Within PBE, NaCa3TaN4 (P-1) is found to have a net spin moment of 0.00 μB/atom.
NaBiHf2O6 (R3) was studied in r2SCAN+rVV10, where its net spin moment equals 0.00 μB/atom.
Within r²SCAN, Rh3TiTe6 (P-31c) is found to have a net spin moment of 0.12 μB/atom.
Within r2SCAN+U, AlCrF5 (C2/m) is found to have a net spin moment of 0.57 μB/atom.
Within r²SCAN, Rb2Sr(O2)2 (I-42d) is found to have a net spin moment of 0.00 μB/atom.
Cr3Mn3Ga2C2 (R-3m) was studied in PBE, where its net spin moment equals 0.24 μB/atom.
Pb3Bi2Si3O12 (P63/m) was studied in r²SCAN, where its net spin moment equals 0.00 μB/atom.
BaMgCdAs2 (I-4m2) was studied in r²SCAN, where its net spin moment equals 0.00 μB/atom.
Within r²SCAN, ZrTi2As2 (Pnma) is found to have a net spin moment of 0.00 μB/atom.
Lu3TaO7 (R3m) was studied in r2SCANh, where its net spin moment equals 0.00 μB/atom.
Within r²SCAN, LuCu5S4 (P21/m) is found to have a net spin moment of 0.00 μB/atom.
Cs2InAsCl6 (Fm-3m) was studied in r2SCAN+rVV10, where its net spin moment equals 0.00 μB/atom.